r2SCAN gives the point defect Mo$_{V}$ in trigonal BaHfV$_2$O$_8$ (P$\bar{3}$m1, no. 164) (1-in-6 replacement) an a of 5.656 Å, a c of 7.295 Å, an average nearest-neighbor distance at the 4-coordinate dopant site of 1.779 Å and a lattice volume change on a per-atom basis of 1.525 %.
PBEsol gives beta-BiFeO$_3$(001) surface (Pnma, no. 62) (8.1-Å-thick slab) (remark: not the ground state) a specific surface energy of 0.76 J/m2.